Q: What does GGA-PBEsol give for a substitutional W impurity at the Nb site (W(Nb)) (next to 4 C and 1 N) in tetragonal Nb2Cr2CN (space group No. 99) (substituted fraction x = 1/8)?
A: The DOS within ~0.4 eV of EF is 0.442 states/eV per atom.